DFT results

Within r2SCAN, TiFe4Al3 [P4/mmm] is found to have a volume scaling exponent of the magnetic moment of 3.55 and a bulk modulus B of 145 GPa.

Within r2SCAN, ZrCoRhIn [F-43m] is found to have a volume scaling exponent of the magnetic moment of 1.06 and a bulk modulus B of 159 GPa.

Within r2SCAN, Co5Ir [C2/m] is found to have a volume scaling exponent of the magnetic moment of 0.45 and a bulk modulus B of 217 GPa.

Within r2SCAN, Fe2CoSn [F-43m] is found to have a volume scaling exponent of the magnetic moment of 0.78 and a bulk modulus B of 158 GPa.

Ag2ScF6 [Pnnm] was studied in r2SCAN, where its volume scaling exponent of the magnetic moment equals 0.02 and its bulk modulus B equals 22.6 GPa.

Within r2SCAN+rVV10, Ba8SbP4 [C2/m] is found to have a volume scaling exponent of the magnetic moment of -0.65 and a bulk modulus B of 17.5 GPa.

Hf3Zr3VBi2 [P-62m] was studied in r2SCAN, where its volume scaling exponent of the magnetic moment equals 4.02 and its bulk modulus B equals 102 GPa.

Within r2SCAN+U, Sr2FePtO6 [P2_1/c] is found to have a volume scaling exponent of the magnetic moment of 0.02 and a bulk modulus B of 170 GPa.

Within r2SCAN+U, Ca2MnScO6 [P21/c] is found to have a volume scaling exponent of the magnetic moment of 1.36 and a bulk modulus B of 154 GPa.

Within r2SCAN, Ca8In2Sn [C2/m] is found to have a volume scaling exponent of the magnetic moment of 1.61 and a bulk modulus B of 26.9 GPa.

FeNi4Cu2 [C2/m] was studied in r2SCAN, where its volume scaling exponent of the magnetic moment equals 0.68 and its bulk modulus B equals 195 GPa.

La2TaRh3As4 [P-4m2] was studied in r2SCAN, where its volume scaling exponent of the magnetic moment equals 1.40 and its bulk modulus B equals 136 GPa.